Calculated properties

orthorhombic Cd1 Mg1 S1 Te1 (#25); r²SCAN; first-shell Te bond distance (max.) 2.791 Å
monoclinic Na2 O5 Sn2 (#12); r²SCAN; formation energy per atom -1.64 eV atom⁻¹
cubic Cu1 O1 (#216), -2.4% axial strain in the [110] direction; HSE06; mean Fermi velocity ⟨v_F⟩ 4.017 10⁵ m/s
Ti4NbC4 (I4/m); r²SCAN; formation energy per atom -0.94 eV atom⁻¹
TaNb4Mo (Cmmm); PBEsol; wavenumber of the lowest-lying optical phonon at the Brillouin zone centre (negative if imaginary) 114.4 cm⁻¹
orthorhombic Cd1 Hg2 Se1 Te2 (#44), at 3 gigapascals; HSE06; volume 31.3 A^3/atom
MnV2 (I41/amd); AM05; electronic density of states near the Fermi level (within about 0.4 eV) 1.080 states/eV per atom; spin polarization near the Fermi level 4.18 %; largest local spin magnetic moment μ_spin 2.301 μB
tetragonal Al1 Rh4 Ti5 (#123); r²SCAN; formation energy per atom -0.70 eV atom⁻¹